Simulation summary

With PBEsol+DMFT, we obtain for a neutral vacant Se site (Va(Se)) (site 3 of 4) in VW₃S₄Se₄ (No. 156) (36-atom cell) a largest screened d-shell local moment in the paramagnetic phase of 0.530 μ_B and a highest instantaneous on-site magnetic moment of the d electrons of 1.846 μ_B.

Calculations on a 2D sheet of Pt₃TeS₂Se₃ (No. 8) (1 layer) with BEEF-vdW yield a calculated minimum direct energy gap of 1.302 eV.

With OFR2, we obtain for Se substituting for F (2-fold site) in PdAgF4 (C2/c) (1 in 16) (remark: doubtful: it includes the strain energy of another functional's geometry) a ΔE_sub of 0.97 eV.

With DFT (PBEsol), we obtain for a neutral vacant Rh site (VRh) (next to 10 Mg) in Rh₃LaMg₉ (No. 2) (26-atom cell) an average DOS within approximately ±0.4 eV of the Fermi level of 0.634 states/eV per atom.

Calculations on a neutral Au antisite on the Pd site (AuPd) (site 2 of 5) in AuPd₁₄Nb (No. 123) (32-atom cell) with r2SCAN+SOC yield an average DOS within approximately ±0.4 eV of the Fermi level of 0.981 states/eV per atom.

Calculations on a neutral Li interstitial in BaScP2O8 (P-3m1) (36-atom cell) with HSE06 hybrid DFT yield an average DOS within approximately ±0.4 eV of the Fermi level of 0.511 states/eV per atom.

With r2SCAN meta-GGA, we obtain for a (112̄0)-oriented surface of Y₂CF₂ (No. 164) (7.3 Å film) an ionization potential (IP) of 3.04 eV.

With TM, we obtain for Ti₄Hf₄C₅ (No. 160) an average DOS within approximately ±0.4 eV of the Fermi level of 0.457 states/eV per atom.